{"compound": "Sn2PdLa2", "space_group": "C2/m", "method": "r2SCAN", "La 5d contribution to N(EF) in states per eV per La atom": 0.90, "La 4f contribution to N(EF) in states per eV per La atom": 0.077, "Pd 4d contribution to N(EF) in states per eV per Pd atom": 0.18, "Sn 5s contribution to N(EF) in states per eV per Sn atom": 0.018, "Sn 5p contribution to N(EF) in states per eV per Sn atom": 0.29}